First-principles data

* MgMnO2 (R-3m): a learned potential, at 300 K with vibrations, on a structure that the potential relaxed and DFT didn't volume at 300 K with vibrations by a learned potential 10.17 Å³ per atom
* GeNbSbO6 (P3, trigonal): r2SCAN+rVV10 bulk modulus 68 GPa
* NaTiWFe2AsTe2 (P3m1), temperature: 300: Boltzmann equation in PET-MAD, on a structure that the potential relaxed and DFT didn't mean lattice thermal conductivity at 300 K by the Boltzmann equation in a learned potential 4.38 W/(m K), lattice thermal conductivity in its best direction at 300 K by the Boltzmann equation in a learned potential 6.11 W/(m K), lattice thermal conductivity in its worst direction at 300 K by the Boltzmann equation in a learned potential 0.90 W/(m K), ratio of the best direction's lattice thermal conductivity to the worst's at 300 K by the Boltzmann equation in a learned potential 6.77, mean lattice thermal conductivity with one isotope of each element at 300 K by the Boltzmann equation in a learned potential 4.46 W/(m K), mean width of the phonons, as a share of their frequency, at 300 K by the Boltzmann equation in a learned potential 1.21 %
* Tb2OBr3 (C2/m): r2SCAN+rVV10 (remark: 4f levels left out) computed excess of a free layer's least direct gap over its band gap 0.14 eV, depth of a free layer's highest filled level below the vacuum's 4.06 eV, step in the vacuum level across a free layer 0.00 eV, computed excess of a free layer's band gap over the crystal's 0.23 eV, exfoliation energy 15.6 meV/Å²
* Mg3Zn(O2)4 (R-3): r²SCAN density 3.89 g/cm³, energy above competing phases 144 meV/atom, cohesive energy 4.07 eV/atom
* BiTeSe3 (P2_1/m, monoclinic), (113)-oriented surface: r2SCAN+rVV10 work function 4.40 eV
* HfTaSi2AsSe (P4mm, tetragonal): PBEsol bulk modulus 146 GPa
* KBa5Ru2H12OF (P4/m, tetragonal): r²SCAN net moment 0.00 μB/atom
* PdBe2 intermetallic (R-3m, rhombohedral): r²SCAN bulk modulus 172 GPa
* Ca3WO6 (calcium tungsten oxide) (R-3, rhombohedral): r2SCAN+U shear modulus 53 GPa, Young's modulus 138 GPa
* Bi4As3Te (Pm, monoclinic): r2SCAN, with independent particles film's extinction coefficient k at 193 nm 1.67, film's refractive index n at 193 nm 1.02, thickness for an optical density of 3 at 193 nm 68 nm
* AlSb (aluminum antimonide) (F-43m, cubic), carriers: electrons: a model fitted to full electron-phonon transport (PBEsol, on bands fitted to HSE06's, with spin-orbit coupling) best power factor with electrons, as a mean over directions, by a model fitted to full matrix elements 46 μW/(cm K²)
* MgPd2Ag intermetallic (I4/mmm, tetragonal), (100)-oriented surface: r²SCAN work function 4.37 eV
* ScHS (P2_13, cubic): r²SCAN density 2.97 g/cm³, energy above competing phases 113 meV/atom, cohesive energy 4.56 eV/atom
* Pd4Ag3Cd intermetallic (I4/mmm, tetragonal), (112)-oriented surface: PBEsol work function 4.72 eV
* pyrochlore Gd2Ge2O7, temperature: 300: Boltzmann equation in r2SCAN (remark: without scattering by spins) mean lattice thermal conductivity in r2SCAN at 300 K 6.4 W/(m K), lattice thermal conductivity in its worst direction at 300 K by the Boltzmann equation in r2SCAN 6.37 W/(m K), ratio of the best direction's lattice thermal conductivity to the worst's at 300 K by the Boltzmann equation in r2SCAN 1.00
* ZnB2O4 (I-4, tetragonal), (301)-oriented surface: r²SCAN surface energy 1.30 J/m2
* BaGa2Al2 intermetallic (I4/mmm, tetragonal): r2SCAN, from the Fermi surface mean plasma frequency 3.71 eV
* Ni3Pt3Rh4Ir2O18 (Pbam, orthorhombic): r2SCAN+U energy of formation -0.95 eV/atom
* Sr4HgSi (strontium mercury silicide) (I4mm, tetragonal): r²SCAN (remark: the magnetic order is undecided) net moment 0.13 μB/atom
* chalcopyrite AgInSe2 (I-42d): r2SCAN+rVV10 energy of formation -0.50 eV/atom; vs experiment: formation enthalpy -241.8 kJ/mol
* K4Ba3Bi7O21 (potassium barium bismuth oxide) (P4/mmm, tetragonal): r2SCAN+rVV10, for the best-conducting or the mean polarisation photon energy at which transitions between bands give an ε2 of 1 for the best-conducting or the mean polarisation 1.89 eV, energy of the lowest plasmon for the best-conducting or the mean polarisation 1.55 eV
* Sr2YbMgSi2O8 (P2_1/c, monoclinic): r²SCAN bulk modulus 110 GPa
* PbZrO3 (lead zirconium oxide) (R-3, rhombohedral): r2SCANh computed least direct gap 4.77 eV, computed band gap with spin-orbit coupling 3.74 eV, density 6.51 g/cm³, energy above competing phases 72 meV/atom; vs experiment: PbZrO3 (Pbam): density 8.3 g/cm³
* Ca2YAsSe2 (Immm, orthorhombic): r2SCAN+rVV10 density 4.37 g/cm³, energy above competing phases 93 meV/atom, cohesive energy 4.95 eV/atom
* NaGe2Br5 (C2, monoclinic): a fit to the RPA's screening (on r2SCAN's bands) inverse range of the screening 1.12 Å⁻¹
* Tc2N (P63/mmc), (0001) surface: r²SCAN surface energy 1.63 J/m2
* K6Hf2ZrTe6Cl3 (P-31m, trigonal): r2SCAN+rVV10 density 4.71 g/cm³, energy above competing phases 32 meV/atom, cohesive energy 3.92 eV/atom, states at Fermi level 0.24 per eV per atom
* Fe3GaAl intermetallic (R-3m, rhombohedral): r²SCAN net moment 1.29 μB/atom
* Tb8P2Se7 (P-31m): r²SCAN volume 25.0 Å³/atom
* Pb4Al6O12Te (I-43m, cubic), temperature: 300: r²SCAN lattice thermal conductivity in its best direction at 300 K by the Boltzmann equation in r2SCAN 1.35 W/(m K), mean lattice thermal conductivity with one isotope of each element at 300 K by the Boltzmann equation in r2SCAN 1.37 W/(m K), share of the heat-carrying phonons' scattering that is by four-phonon collisions at 300 K by the Boltzmann equation in r2SCAN 18.8 %, free path beyond which half of the heat is carried at 300 K by the Boltzmann equation in r2SCAN 1.8 nm, lattice thermal conductivity along a at 300 K by the Boltzmann equation in r2SCAN 1.35 W/(m K), lattice thermal conductivity along b at 300 K by the Boltzmann equation in r2SCAN 1.35 W/(m K)
* baddeleyite-type TiO2 (P2_1/c, monoclinic): HSE06 computed least direct gap 3.87 eV; vs experiment: TiO2 (anatase, I41/amd): smallest direct gap 3.5 eV